DFT results

r²SCAN+D3(BJ)-ATM predicts that the Cl_S defect (site 3 of 5) in NbHf4S10 in No. 12 (substitution level 1/30) (remark: doubtful: the cells may differ in a second way, such as a distortion that only some of them made, so their differences needn't come from the stated change) has a substitutional energy of -0.46 eV. GGA-PBEsol predicts that the (111) RhMn3 surface in No. 221 (film thickness 6.2 Å) (remark: doubtful) has a mean NN distance of 2.481 angstrom, a distance between the top and bottom atomic planes of the slab of 4.106 angstrom and a shortest interatomic distance of 2.464 angstrom. HSE gives a thin (101)-oriented layer of AlCu4Sc5 (t_film ≈ 13 Å, surface ∥ parent {510}_cubic, outermost Cu → Au) a calculated bandgap of 0.00 eV. LDA predicts that MoW6 in No. 69 has a calculated bandgap of 0.00 eV. GGA-PBEsol predicts that the (001) HfMgSb surface in No. 129 (film thickness 22.0 Å) has a specific surface energy of 0.64 J/m^2. PBEsol+DMFT predicts that Ru2SrO6 in No. 162 has a largest screened d-shell local moment in the paramagnetic phase of 0.798 μ_B and a largest instantaneous d-shell magnetic moment of 1.862 μ_B. r²SCAN-L predicts that a neutral Ag vacancy in CaYAgAl in F-43m (32-atom cell) has a density of states N(E) averaged over approximately E_F ± 0.4 eV of 0.594 states/eV per atom. MACE-MPA-0 (machine-learned potential) gives RuTa2 in No. 69 a Voigt–Reuss–Hill shear modulus of 78.47 GPa, an E_VRH of 214.9 GPa, a C11 of 372.9 GPa, a C12 of 226.4 GPa, a C13 of 226.1 GPa and a C33 of 366.9 GPa. HSE gives the neutral Au_Ag defect (site 3 of 3) in Zn6Ag5Au in No. 2 (24-site supercell) (remark: doubtful: the k-mesh, or the interpolation on it, may be too coarse) a density of states N(E) averaged over approximately E_F ± 0.4 eV of 0.203 states/eV per atom. MVS gives the (010) Y6BSe3S2 surface in No. 12 (film thickness 5.9 Å) (remark: doubtful) a workfunction of 2.45 eV. rev-vdW-DF2 predicts that Ga substituting for In in Sr6In2NF in Fm-3m (1 in 8) (remark: doubtful: it includes the strain energy of another functional's geometry) has a substitutional energy of 0.33 eV. HSE predicts that the Bi_V defect in VSi2 in No. 153 (substitution level 1/9) has a substitutional energy of 7.78 eV.